Calculated properties

1. Ni2GeSi (Pmc21, #26), (010) slab, t_film = 5.7 Å: PBE γ_surf 1.86 J/m^2